fluorinated rutile SnO2(110), with 9.3 F per nm², top Sn atom (originally bonded to 5 O and 1 F) carrying 1 CH3 (the surface has 1 F fewer), 1.29 nm² cell by r2SCAN+rVV10 (remark: a state may be metastable; sensitive to the slab's thickness) -> Bader partial charge on the tin atom 2.31 e, total Bader charge of the ligands -0.19 e, outward relaxation of the Sn atom 0.12 Å, shortest surface bond of the Sn atom 2.13 Å, remaining back-bond count of the Sn atom to the surface 5
B4C (boron carbide) in Cm, Sn dopant on a C site (Sn_C), Wyckoff 2a site, 6-fold coordinated by B, mean neighbour distance 1.74 Å by r2SCAN -> Bader charge of the Sn atom in charge state 0 0.75 e, Bader charge of the Sn atom in charge state -2 0.79 e
alpha-antimony(III) telluride, Sn dopant on a Te site (Sn_Te), Wyckoff 6c, CN = 3 (Sb), d_avg = 3.00 Å by r2SCAN+rVV10 -> Bader charge of the Sn atom in charge state -2 0.22 e
2H-MoS2 in P63/mmc, Sn on Mo's site by r2SCAN+rVV10 (remark: this charge state isn't settled) -> Bader charge of the Sn atom in charge state 0 1.60 e